{"compound": "Na₂BiSbO₄", "space_group": "C2, #5", "method": "MACE-MPA-0 (machine-learned potential)", "V/N [Å^3/atom]": 16.1}